Calculated properties

calcium triphosphide (CaP$_3$) in C2/m, #12 / DFT-r2SCAN / calculated direct gap E$_g$^dir: 0.45 eV
SrCuTe$_2$Se$_4$ in I$\bar{4}$2m, #121 / r2SCAN+rVV10 / Sr 4d partial density of states at the Fermi level per eV per Sr atom: 0.050 / Cu 3d partial density of states at the Fermi level per eV per Cu atom: 0.28 / Te 5s partial density of states at the Fermi level per eV per Te atom: 0.053 / Te 5p partial density of states at the Fermi level per eV per Te atom: 0.72 / Se 4p partial density of states at the Fermi level per eV per Se atom: 0.34
Mn3Co5 in Cmmm / DFT-r2SCAN / resistivity–mean free path product along the worst axis: 15.5 ×10⁻¹⁶ Ω m² / current spin polarization: 87 %
Tl3UI2F6 in C2/m / r2SCAN+U / minimum U–F interatomic distance: 2.07 Å / minimum Tl–F interatomic distance: 2.87 Å / minimum Tl–I interatomic distance: 3.40 Å